Crystal  System  Method  Remark  Thermodynamic threshold energy at 0 K [eV]
the gas-phase dissociative electron attachment e⁻ + ZnHPh → ZnH⁻ + Ph  -  B2GP-PLYP-D3(BJ)//ωB97X-D3(BJ)  not checked against measurements  2.85
SiClBr⁺ + I + 2e⁻ channel in electron ionization of gaseous SiClBrI  -  PBE0-D3(BJ)//ωB97X-D3(BJ)  not checked against measurements  10.92
the gas-phase ion-pair formation e⁻ + Te(NMe2)(OH) → Te(NMe2)⁺ + OH⁻ + e⁻  -  PBE0-D3(BJ)//ωB97X-D3(BJ)  not checked against measurements  8.52
electron-attachment-induced fragmentation of vapor-phase IrHF₂ into IrHF⁻ and neutral F  -  PBE0-D3(BJ)//ωB97X-D3(BJ)  not checked against measurements  2.22
electron-impact dissociative attachment of SbO(OH)₂ gas forming Sb(OH)₂ and O⁻  -  CCSD(T)//ωB97X-D3(BJ)  not checked against measurements  1.85
electron-impact dissociative attachment of ZrCl₃(OSiH₃) gas forming ZrCl₂(OSiH₃) and Cl⁻  -  B2GP-PLYP-D3(BJ)//ωB97X-D3(BJ)  not checked against measurements  1.52
gas-phase electron-impact dissociative ionization SiF₂I₂ + e⁻ → F⁺ + SiFI₂ + 2e⁻  -  PBE0-D3(BJ)//ωB97X-D3(BJ)  not checked against measurements  23.60
electron-attachment-induced fragmentation of vapor-phase VO(NH₂)₂ into V(NH₂)₂⁻ and neutral O  -  CCSD(T)//ωB97X-D3(BJ)  not checked against measurements; some of this molecule's thresholds have a large triples correction; a ground state's spin is unsure  6.69
gas-phase dissociative electron attachment e⁻ + InMe2(NiPr2) → InMe2⁻ + NiPr2  -  PBE0-D3(BJ)//ωB97X-D3(BJ)  not checked against measurements  1.35
the gas-phase dissociative ionization e⁻ + WO2(OH)2 → WO2(OH)⁺ + OH + 2 e⁻  -  r2SCAN-D4//ωB97X-D3(BJ)  not checked against measurements  14.19
gas-phase ion-pair formation e⁻ + C6F14 → n-C3F7⁺ + n-C3F7⁻ + e⁻  parent molecule: perfluorohexane  ωB97M-V//ωB97X-D3(BJ)  not checked against measurements  10.66
gas-phase dissociative electron attachment e⁻ + Al(vinyl) → Al⁻ + C2H3  -  ωB97M-V//ωB97X-D3(BJ)  not checked against measurements  3.17
the gas-phase dissociative ionization e⁻ + GeH2(C2H4) → GeH(C2H4) + H⁺ + 2 e⁻  -  CCSD(T)//ωB97X-D3(BJ)  not checked against measurements  16.53
gas-phase electron-impact dissociative ionization Ge(SiH₃)₃ + e⁻ → SiH₃⁺ + Ge(SiH₃)₂ + 2e⁻  -  B2GP-PLYP-D3(BJ)//ωB97X-D3(BJ)  not checked against measurements  10.43
the gas-phase dissociative electron attachment e⁻ + InO2 → InO + O⁻  -  PBE0-D3(BJ)//ωB97X-D3(BJ)  not checked against measurements  0.95
the gas-phase dissociative electron attachment e⁻ + MoMeCl4 → MoCl4 + CH3⁻  -  B2GP-PLYP-D3(BJ)//ωB97X-D3(BJ)  not checked against measurements  1.12